Computed values

CsRbAgP [No. 11] was studied in r2SCAN+rVV10, where its quadrupole coupling size (Rb) equals 9.07 MHz, its highest NQR line (Rb) equals 4.60 MHz, its field gradient Vzz (Ag) equals -23.4 ×10²¹ V/m², its field gradient's asymmetry (Ag) equals 0.09, its field gradient Vzz (P) equals -2.77 ×10²¹ V/m² and its field gradient's asymmetry (P) equals 0.49.
ScZrFeCo [No. 99] was studied in DFT-r2SCAN, where its quadrupole coupling size (Zr) equals 15.7 MHz, its highest NQR line (Zr) equals 4.70 MHz, its field gradient Vzz (Fe) equals -0.84 ×10²¹ V/m², its field gradient's asymmetry (Fe) equals 0.00, its field gradient Vzz (Co) equals -2.30 ×10²¹ V/m² and its field gradient's asymmetry (Co) equals 0.00.
Sc2InS [R-3m] was studied in DFT-r2SCAN, where its quadrupole coupling size (In) equals 486 MHz, its highest NQR line (In) equals 81.0 MHz, its field gradient Vzz (S) equals 0.33 ×10²¹ V/m², its field gradient's asymmetry (S) equals 0.00, its quadrupole coupling size (S) equals 0.559 MHz and its highest NQR line (S) equals 0.279 MHz.
ordered Rb0.5K0.5Te [No. 189] was studied in r2SCAN+rVV10, where its quadrupole coupling size (K) equals 0.029 MHz and its highest NQR line (K) equals 0.016 MHz.
Sc2MgPd2 [No. 71] was studied in DFT-r2SCAN, where its quadrupole coupling size (Mg) equals 13.3 MHz, its highest NQR line (Mg) equals 3.81 MHz, its field gradient Vzz (Pd) equals 9.85 ×10²¹ V/m², its field gradient's asymmetry (Pd) equals 0.56, its quadrupole coupling size (Pd) equals 157 MHz and its highest NQR line (Pd) equals 44.7 MHz.
Mg2Pt3In [No. 65] was studied in DFT-r2SCAN, where its quadrupole coupling size (In) equals 32.6 MHz and its highest NQR line (In) equals 5.12 MHz.
Y2FeCo3 [No. 194] was studied in DFT-r2SCAN, where its quadrupole coupling size (Co) equals 7.76 MHz and its highest NQR line (Co) equals 1.50 MHz.
lanthanum niobate (LaNbO4) [No. 141] was studied in DFT-r2SCAN, where its quadrupole coupling size (Nb) equals 93.7 MHz, its highest NQR line (Nb) equals 15.6 MHz, its field gradient Vzz (O) equals 0.95 ×10²¹ V/m², its field gradient's asymmetry (O) equals 0.34, its quadrupole coupling size (O) equals 0.586 MHz and its highest NQR line (O) equals 0.172 MHz.
Ca2NiRhN2 [No. 47] was studied in DFT-r2SCAN, where its quadrupole coupling size (Ni) equals 9.27 MHz, its highest NQR line (Ni) equals 4.70 MHz, its field gradient Vzz (Rh) equals -14.9 ×10²¹ V/m² and its field gradient's asymmetry (Rh) equals 0.05.
TiPdIn2 [Cmcm] was studied in DFT-r2SCAN, where its quadrupole coupling size (Pd) equals 31.0 MHz, its highest NQR line (Pd) equals 8.85 MHz, its field gradient Vzz (In) equals 6.90 ×10²¹ V/m², its field gradient's asymmetry (In) equals 0.88, its quadrupole coupling size (In) equals 129 MHz and its highest NQR line (In) equals 20.1 MHz.
Tb3CuGeSe7 [No. 173] was studied in DFT-r2SCAN, where its quadrupole coupling size (Ge) equals 6.58 MHz and its highest NQR line (Ge) equals 1.10 MHz.
Within DFT-r2SCAN, HfZr4N [No. 15] is found to have a quadrupole coupling size (N) of 0.181 MHz and a highest NQR line (N) of 0.161 MHz.